Simulation summary

Cu$_{4}$CdHgCl$_{8}$ (Amm2) | ωB97X | calculated band gap: 6.82 eV
HfSiO$_{4}$ (F$\bar{4}$3m), +2.4% [110] uniaxial strain, lateral dimensions fixed | GLLB-SC | calculated band gap: 9.28 eV; vs observed: unstrained HfSiO4 (amorphous): band gap = 6.0 eV